DFT results

Al2CuCr [P4/mmm, #123], neutral aluminum antisite on the chromium site, 32-atom cell
functional: r2SCAN
mean outward relaxation of the nearest neighbours around the defect: 0.019 Å
greatest distance moved by any host atom: 0.045 Å

BiAs2SbSe2Te4 [Pm, #6]
functional: MACE-MPA-0 (machine-learned potential)
remark: doubtful: it includes the strain energy of another functional's geometry
E_f: -0.10 eV/atom

PdCs2TeO6 [P-3m1, #164], (11-20) face, 12.8 Å film
functional: vdW-DF2
electron affinity: 4.39 eV

In6P5As [C2, #5], (100) face, 12.5 Å film
functional: r2SCAN
ionization potential (IP): 5.35 eV

Ru3Co2Ni [P3m1]
functional: MACE-MPA-0 (machine-learned potential)
atomic volume: 12.7 A^3/atom

TiAl3-type Pd3V, tungsten replacing vanadium, 1 in 8
functional: TASK
density of states within about 0.4 eV of the Fermi energy: 0.823 states/eV per atom
spin polarization ratio near the Fermi energy: 44.24 %
largest single-site spin moment (m_max): 2.317 μB

GaNi5Se2 [I4/mmm, #139], free-standing 2D crystal, 1 layer
functional: optB86b-vdW
remark: doubtful: it includes the strain energy of another functional's geometry
E_f: -0.30 eV/atom

CaYRh4Ge4 [Cmmm]
functional: r2SCAN+rVV10
density of states within about 0.4 eV of the Fermi energy: 0.407 states/eV per atom

AlMn3Cr2 [P4/mmm, #123]
functional: PET-OMat-S (machine-learned potential)
atomic volume: 11.5 A^3/atom

Mn2ScYCSi2 [Cm, #8], nickel replacing manganese (site 1 of 2), 1 in 8
functional: r2SCAN
unit-cell parameter a: 10.43 Å
unit-cell parameter b: 3.746 Å
lattice constant c: 6.739 Å
average distance from the dopant site to its nearest neighbor: 1.864 Å
volumetric strain based on volume per atom: -0.467 %

Cu6TiGeSe8 [I-4m2, #119], neutral copper antisite on the selenium site (next to 3 Cu and 1 Ge), 32-atom cell, from the pure elements
functional: PBEsol
energy of formation: 2.34 eV

Ir2NbTiY [I-4m2, #119], (100) face, 6.5 Å film
functional: r2SCAN+SOC
density of states within about 0.2 eV of the Fermi energy: 0.953 states/eV per atom

Zn4BeS5 [R3m, #160], (11-20) face, 3.7 Å film
functional: HSE06
theoretical lowest direct bandgap: 4.256 eV

Al2Ta3 [P4/mbm, #127], (100) face, 10.4 Å film
functional: LDA
remark: doubtful: it includes the strain energy of another functional's geometry
surface formation energy: 2.93 J m-2

LaZnPS [R-3m], (11-20) surface, 4.3 Å film
functional: r2SCAN+SOC
remark: doubtful: it includes the strain energy of another functional's geometry
surface formation energy: 0.51 J m-2

AlTa2HfC2 [P63/mmc, #194], titanium replacing hafnium, 12.5% Ti
functional: LDA
density of states within about 0.4 eV of the Fermi energy: 0.286 states/eV per atom